Crystal	Symmetry	System	Functional	Remark	Result
MnNi2Li	Fm-3m	on the lattice of MnPd2Li	DFT-PBEsol	-	density of states within about 0.2 eV of the Fermi level 0.512 states/eV per atom; mean Fermi velocity 4.241 10⁵ m/s; spin polarisation near the Fermi level -2.62 %; shear modulus (Hill average) 30.65 GPa; Young's modulus (Hill average) 72.60 GPa; elastic constant C11 56.95 GPa
CH3PbNO	#62	-	DFT-PBEsol	-	hole mass (harmonic mean over directions) 2.835 m_e
MnSe	P63mc	-	DFT-HSE06	not the ground state	hole mass (harmonic mean over directions) 0.364 m_e; largest spin moment on one atom 4.560 μB
SbRuO3	#221	-	DFT-r2SCAN	doubtful	reflectance at 589 nm 55.80 %; refractive index at 589 nm 1.770; extinction coefficient at 589 nm 2.889
ordered Co2FeSn0.25Si0.75	#221	-	SevenNet-0 (machine-learned potential)	-	bulk modulus 227 GPa
C18H10Cl2N2O4	#14	at 4 GPa	BEEF-vdW	-	lowest optical phonon at the zone centre (negative if imaginary) 43.29 cm⁻¹
IrCo4Ni3	#156	-	PET-OMat-S (machine-learned potential)	-	energy of formation 0.1 eV per atom
LaScAl2O6	#164	-	DFT-HSE06	-	theoretical smallest direct gap 5.462 eV; median energy of the optical transitions 10.63 eV
AlYMg2	#225	-	DFT-PBEsol	-	elastic constant C44 39.47 GPa; Poisson's ratio (Hill average) 0.312; longitudinal speed of sound in a polycrystal 5.021 km/s; transverse speed of sound in a polycrystal 2.625 km/s; elastic Debye temperature 314.2 K
rocksalt zinc monosulfide	-	-2.4% biaxial strain in the (001) plane, other dimensions held	DFT (LDA)	-	density of states within about 0.2 eV of the Fermi level 0.225 states/eV per atom; mean Fermi velocity 4.109 10⁵ m/s; energy relative to the unstrained cell 15.94 meV/atom; mean in-plane stress, positive in tension -6.994 GPa
MgZr6Al	#65	P4/mmm order	DFT-r2SCAN	-	density of states within about 0.4 eV of the Fermi level 0.878 states/eV per atom
Ba2PVN4	#99	-	DFT-r2SCAN	doubtful: it includes the strain energy of another functional's geometry	energy of formation -0.8 eV per atom
Ba3GeO	#221	-	DFT (LDA)	-	energy of formation -1.5 eV per atom
Sr2FeO3Cl	#129	on the lattice of Ca2FeO3Cl	r2SCAN+D3(BJ)	-	net moment 0.7 μB per atom
La5Y3Sb8	R-3m	+2.25% biaxial strain in the (0001) plane	DFT-HSE06	-	energy relative to the unstrained cell 9.434 meV/atom; mean in-plane stress, positive in tension 2.050 GPa
C7H7NO2Se4	P21/c	-	HSE06+D3	-	theoretical band gap 2.2 eV
ordered Mg0.5Zn0.5Se	#123	-	BEEF-vdW	-	volume 21 Å³ per atom
bcc palladium	-	-	DFT-PBEsol	-	density of states within about 0.2 eV of the Fermi level 1.249 states/eV per atom; mean Fermi velocity 4.896 10⁵ m/s
ordered Hf0.5Zr0.5Fe2	#164	-	DFT (LDA)	-	net moment 1.0 μB per atom
NiFe2Se4	#12	-	LDA+SOC	-	theoretical band gap 0.0 eV
Ga4Al3NAs6	#160	-	GW (G0W0 from HSE06)	-	theoretical band gap 0.6 eV
HfZr4N5	I4/mmm	+2.4% biaxial strain in the (001) plane, other dimensions held	AM05	-	density of states within about 0.2 eV of the Fermi level 0.352 states/eV per atom
HfZrTaTe6	#156	-	MN12-SX	-	theoretical band gap 0.0 eV
TiNbMo14	#65	+1.5% uniaxial strain along [001]	DFT-r2SCAN	-	longest distance from Ti to its first shell of neighbours 2.796 Å; mean transverse strain -0.467 %
MnFe2Al	P4/mmm	-	DFT-PBEsol	-	energy of formation -0.1 eV per atom
IrNiPd4	#38	-0.75% biaxial strain in the (001) plane	DFT-r2SCAN	doubtful: the run may have ended in a false, metastable or unconverged electronic or spin state	net moment 0.5 μB per atom
Ba2Lu2O5	#46	+0.75% biaxial strain in the (100) plane	DFT-PBEsol	-	mean electron mass 0.46 electron masses
YTiMoIr2	#119	-	HSE03	-	lowest optical phonon at the zone centre (negative if imaginary) 115.8 cm⁻¹
SbP3N4	#8	-	RPA@r2SCAN	-	energy of formation 0.2 eV per atom
CaOsCoC2	I-4m2	-	DFT-HSE06	-	theoretical band gap 0.0 eV
cadmium pyrotantalate (Cd2Ta2O7)	#12	-	M05-2X	-	theoretical smallest direct gap 8.146 eV
Ti2TaVN2	P4mm	-	PET-OMat-S (machine-learned potential)	-	lowest optical phonon at the zone centre (negative if imaginary) 124.0 cm⁻¹